Cd₂SiGeO₆ (R3, #146) was studied in DFT (r2SCAN), where its alloy formation enthalpy from the R-3 parent compounds CdSiO₃ and CdGeO₃ equals 5.236 meV/atom.